| crystal | system | theory | remark | Arrhenius activation energy of the reaction from the adsorbed state at 250 °C [eV] | log10 k_fwd (k_fwd in s⁻¹, adsorbed reactant) at 250 °C | log10 of the back-reaction rate constant in s⁻¹ at 250 °C | log10 of the reaction probability per impingement at T = 250 °C |
|---|---|---|---|---|---|---|---|
| amorphous SiO₂ with 4.1 OH/nm² | reaction O-H* + TaCl5 → O-TaCl4* + HCl, supercell area 1.45 nm², p_gas = 10 Pa | transition-state theory on optB88-vdW//r2SCAN+rVV10 | r2SCAN+rVV10 missed its lab check on sticking probabilities; a lower path may exist; one patch of a glass that a learned potential made; the saddle may be that of another motion; the slab has a lower form | 0.65 | 8.8 | 7.7 | 0.0 |